With r2SCAN, we obtain for the recoil ejection of F from the surface of p(2×2)-reconstructed Si(100) slab (initially adsorbate-free, tilted dimers) with F added at a surface density of 3.4 nm⁻² (outward normal impulse on an outermost fluorine atom bound to 1 surface silicon atom, 1.18 nm² simulation cell at 0 K) (remark: this method missed its lab check on differences between elements' cohesive energies) a frozen-atom removal energy (to take neutral F far away with every atom frozen) of 5.75 eV.
Calculations on an isolated pair of neutral Li and Ga atoms (lowest electronic state found, relative to the separate atoms) with scalar-relativistic CCSD(T) (remark: not checked against measurements) yield an interaction energy (2.2 Å apart) of -0.434 eV.
Calculations on an interstitial hydrogen atom in C (carbon) (Fd-3m) (spin magnetic moments of 0 and 1 μB in charge states +1 and 0, respectively) with HISS (remark: from an extrapolated curve; such barriers missed their lab check, and real ones can be far lower) yield a classical capture barrier from the configuration-coordinate curves (electron capture at charge +1) of 0.74 eV.
With RPBE, we obtain for Pd solute at the Σ5(210)[001] STGB in fcc Cu (A = 0.86 nm² per solute) (remark: only its sign in r2SCAN was checked against measurements) a Rice-Wang change in the work of separation per solute atom (negative if embrittling) (solute left where the cleavage finds it) of 0.25 eV.
Calculations on an O atom (bonded to 1 In, 1 Ga and 2 Zn; 3.82 Å from the defect) at an O vacancy holding two H (charge +2; as one H on metal and a hydroxyl; the missing O was bonded to 1 In, 1 Ga and 1 Zn; nearest metals Ga at 1.6 Å, Zn at 2.0 Å, Zn at 3.0 Å, In at 3.0 Å and In at 3.6 Å) in amorphous InGaZnO4 of low density (5.24 g/cm³) with r2SCAN (remark: not checked against measurements; a learned potential made the glass; without the cell's charged background, about 0.2 eV higher per unit of positive charge; with the core hole its sign may differ) yield an initial-state O 1s binding-energy shift (relative to its element's mean in the defect-free film) of 0.18 eV and an initial-state O 1s binding-energy shift (relative to the same atom without the defect) of 0.09 eV.
Calculations on zinc blende AlN with Be on 2.08% of the cation sites and O on 2.08% of the anion sites (stress-free, one quasi-random Al47BeN47O cell) with HSE06 on r2SCAN+rVV10 geometries (remark: not checked against measurements) yield an energy relative to the wurtzite phase of 52.0 meV per formula unit.
With DD-RSH-CAM, we obtain for tantalum replacing bismuth in BiSbTe3 (P2/m) (chemically ordered alloy) (remark: an unsure finite-size correction; a charge may not be stable; this method missed its lab check on levels) a zero phonon line (hole capture at charge +1) of 0.30 eV, a relaxation energy (hole capture at charge +1) of 0.10 eV, an emission peak if radiative (hole capture at charge +1) of 0.21 eV and an emission width at 300 K (hole capture at charge +1) of 0.17 eV.
With transition-state theory on rev-vdW-DF2//r2SCAN+rVV10, we obtain for MoCl5 adsorbed on a full inhibitor layer of butylphosphonic acid (bound by BuPO3H2 + OH* → PC4H10O3* + H2O; 3.4 per nm²) on amorphous TiO2 with 4.1 OH per nm² (1.46 nm² cell, gas at 10 Pa) (remark: not checked against measurements; one patch of a glass that a learned potential made; with estimated vibrations) a log10 of the equilibrium fractional coverage by the intact molecule, ignoring reactions (400 °C) of -8.4.
Calculations on the reaction MoOCl4(g) + 3 SiH4(g) → Mo(s) + 2 SiCl2(g) + SiH3OH(g) + 4 H2(g) with optB88-vdW//rev-vdW-DF2 (remark: this method missed its lab check, putting depositions too far uphill) yield an electronic reaction energy of -0.03 eV, a reaction free energy with each gas at 1 bar (200 °C) of -2.11 eV, a reaction free energy with each gas at 1 bar (300 °C) of -2.52 eV and a reaction free energy with each gas at 1 bar (400 °C) of -2.94 eV.
With HSE06 on r2SCAN geometries, we obtain for an O atom (bonded to 4 In; 3.11 Å from the defect) at an O vacancy holding two H (charge 0; as two H on metals; the missing O was bonded to 4 In; nearest metals In at 2.1 Å, In at 2.2 Å, In at 2.3 Å, In at 2.3 Å and In at 3.4 Å) in amorphous multicomponent oxide with In, Ga and Zn cations in a mole ratio of 10:1:1 (remark: such values missed their lab check; a learned potential made the glass) a quadrupole coupling C_Q of ¹⁷O of 1.88 MHz.
With transition-state theory on r2SCAN+rVV10, we obtain for one CO2 molecule in amorphous SiO2 with one OH group to six Si (modelled as Si36O75H6) (at one cell's bottleneck, in a ring of 10 Si and 10 O atoms, centred 2.44 Å from the nearest atom of the undisturbed glass, closest contact C to O 2.59 Å) (remark: not checked against measurements; the glass is a bond-switching model; may hold only below about 10^4 Pa; uncertain by an order of magnitude or more; a real film may be far more permeable) a log10 of the permeability in mol/(m s Pa) (that cell's, dilute gas, 25 °C) of -20.0.
Calculations on the decomposition of chemisorbed or physisorbed CH2NH2 to surface-bound CH2NH and H on Co/Si-terminated CoSi(100) with harmonic transition-state theory on optB88-vdW//rev-vdW-DF2 (remark: the same calculation in rev-vdW-DF2 missed its lab check on barriers) yield a log10 of the forward rate constant in s⁻¹ (200 °C) of 0.6, a log10 of the forward rate constant in s⁻¹ (300 °C) of 2.8, a log10 of the forward rate constant in s⁻¹ (400 °C) of 4.4 and a log10 of the backward rate constant in s⁻¹ (300 °C, per site at unit coverages) of 1.9.